## La2ZnIrO6 in P2_1/c, at 2.5 GPa
DFT-PBEsol results
net magnetization: 0.09 Bohr magnetons per atom

## Fe2Rh5Pt in I4/mmm, -1.5% biaxial strain in the (001) plane
DFT-PBEsol results
net magnetization: 0.93 Bohr magnetons per atom

## IrCo$_2$Ni$_8$ in C2/m, monoclinic, -3% uniaxial strain along [010]
DFT-r2SCAN results
net magnetization: 0.93 Bohr magnetons per atom

## MnFePtCo in Imm2, orthorhombic, -3.6% uniaxial strain along [100], other dimensions held
DFT-HSE06 results
remark: doubtful: it relaxed to a cell whose proportions differ from the given one's by over 8%
net magnetization: 0.00 Bohr magnetons per atom